Computed values

r2SCAN+U predicts that Sr2NiMoO6 [I4/m] has an elongation of the equilibrium shape of 1.054, a flatness of the equilibrium shape of 1, a mean surface energy of the equilibrium shape of 1.17 J/m² and a formation energy of a 5 nm particle of -2.382 eV per atom.

r2SCAN+rVV10 gives Sc5SbSe5 [C2/m] an elongation of the equilibrium shape of 1.03, a flatness of the equilibrium shape of 1.14, a share of the equilibrium shape on its main form of face of 36 %, a mean surface energy of the equilibrium shape of 0.625 J/m², a formation energy of a 5 nm particle of -1.647 eV per atom and a sphericity of the equilibrium shape of 0.81.

r2SCAN meta-GGA predicts that Ni2GaO4 [Fd-3m] has an elongation of the equilibrium shape of 1, a flatness of the equilibrium shape of 1, a mean surface energy of the equilibrium shape of 1.436 J/m² and a formation energy of a 5 nm particle of -1.367 eV per atom.

r2SCAN meta-GGA gives ordered Hf0.5Zr0.5W2 [F-43m] an elongation of the equilibrium shape of 1, a flatness of the equilibrium shape of 1, a mean surface energy of the equilibrium shape of 3.22 J/m², a formation energy of a 5 nm particle of 0.301 eV per atom and a sphericity of the equilibrium shape of 0.98.

r2SCAN+rVV10 gives chalcopyrite silver aluminium diselenide an elongation of the equilibrium shape of 1.19, a flatness of the equilibrium shape of 1, a share of the equilibrium shape on its main form of face of 48 %, a mean surface energy of the equilibrium shape of 0.55 J/m², a formation energy of a 5 nm particle of -0.604 eV per atom and a sphericity of the equilibrium shape of 0.925.

r2SCAN+rVV10 gives Li6MgGa2 [R-3m] an elongation of the equilibrium shape of 1.02, a flatness of the equilibrium shape of 1, a share of the equilibrium shape on its main form of face of 34 %, a mean surface energy of the equilibrium shape of 0.74 J/m², a formation energy of a 5 nm particle of -0.100 eV per atom and a sphericity of the equilibrium shape of 0.97.

r2SCAN meta-GGA predicts that zinc orthosilicate-II has an elongation of the equilibrium shape of 1, a flatness of the equilibrium shape of 1.01, a share of the equilibrium shape on its main form of face of 59 %, a mean surface energy of the equilibrium shape of 1.139 J/m², a formation energy of a 5 nm particle of -2.141 eV per atom and a sphericity of the equilibrium shape of 0.91.

r2SCAN+rVV10 gives Cs2GeSe4 [C2/m] an elongation of the equilibrium shape of 1.35, a flatness of the equilibrium shape of 1.14, a share of the equilibrium shape on its main form of face of 32 %, a mean surface energy of the equilibrium shape of 0.22 J/m², a formation energy of a 5 nm particle of -0.873 eV per atom and a sphericity of the equilibrium shape of 0.89.

r2SCAN meta-GGA predicts that NbGaSi [Cmcm] has an elongation of the equilibrium shape of 1.1, a flatness of the equilibrium shape of 1.001, a share of the equilibrium shape on its main form of face of 25 %, a mean surface energy of the equilibrium shape of 1.81 J/m², a formation energy of a 5 nm particle of -0.263 eV per atom and a sphericity of the equilibrium shape of 0.96.

r2SCAN+rVV10 predicts that Ba3Bi2O [Cmcm] has an elongation of the equilibrium shape of 1.03, a flatness of the equilibrium shape of 1.253, a share of the equilibrium shape on its main form of face of 26 %, a mean surface energy of the equilibrium shape of 0.55 J/m², a formation energy of a 5 nm particle of -1.505 eV per atom and a sphericity of the equilibrium shape of 0.95.

r2SCAN+rVV10 predicts that Nb3Te4 [P63/m] has an elongation of the equilibrium shape of 1.29, a flatness of the equilibrium shape of 1, a share of the equilibrium shape on its main form of face of 45 %, a mean surface energy of the equilibrium shape of 0.72 J/m², a formation energy of a 5 nm particle of -0.411 eV per atom and a sphericity of the equilibrium shape of 0.94.

r2SCAN+rVV10 gives Y5Al2Bi [I4/mcm] an elongation of the equilibrium shape of 1, a flatness of the equilibrium shape of 1.24, a share of the equilibrium shape on its main form of face of 20 %, a mean surface energy of the equilibrium shape of 1.20 J/m², a formation energy of a 5 nm particle of -0.301 eV per atom and a sphericity of the equilibrium shape of 0.96.

r2SCAN meta-GGA predicts that Tl3Mg2F7 [I4/mmm] has an elongation of the equilibrium shape of 1, a flatness of the equilibrium shape of 3.62, a share of the equilibrium shape on its main form of face of 66 %, a mean surface energy of the equilibrium shape of 0.21 J/m², a formation energy of a 5 nm particle of -2.841 eV per atom and a sphericity of the equilibrium shape of 0.69.

r2SCAN meta-GGA gives Hf2CAs [P63/mmc] an elongation of the equilibrium shape of 1.32, a flatness of the equilibrium shape of 1, a share of the equilibrium shape on its main form of face of 46 %, a mean surface energy of the equilibrium shape of 1.70 J/m², a formation energy of a 5 nm particle of -0.886 eV per atom and a sphericity of the equilibrium shape of 0.93.

r2SCAN meta-GGA gives Nd2MgIr2 [Immm] an elongation of the equilibrium shape of 1.04, a flatness of the equilibrium shape of 1.07, a share of the equilibrium shape on its main form of face of 47.4 %, a mean surface energy of the equilibrium shape of 1.16 J/m², a formation energy of a 5 nm particle of -0.475 eV per atom and a sphericity of the equilibrium shape of 0.95.

r2SCAN+rVV10 predicts that Ga4Al2O9 [P-3c1] has an elongation of the equilibrium shape of 1, a flatness of the equilibrium shape of 1.26, a mean surface energy of the equilibrium shape of 1.84 J/m², a formation energy of a 5 nm particle of -2.408 eV per atom and a sphericity of the equilibrium shape of 0.939.